At the hybrid DFT (HSE06) level, FrAuI2Cl(100) surface (space group I4/mmm, tetragonal) (d_slab = 12.2 Å) shows an electron affinity of 4.9 eV.